Computed values

HISS gives the (010) surface of sigma-nickel pyrophosphate (film thickness 4.9 Å) (remark: not the ground state; doubtful: it includes the strain energy of another functional's geometry) a surface energy of 0.68 J/m². r2SCAN predicts that lutetium replacing scandium (site 2 of 2) in LaY₃Sc₄O₁₂ in #6 (1 of 8 replaced) has a lattice constant a of 5.501 Å, a lattice constant b of 8.001 Å, a lattice constant c of 5.763 Å, a mean distance from the doped site to its 6 nearest neighbours of 2.179 Å and a change in volume per atom of 1.214 %.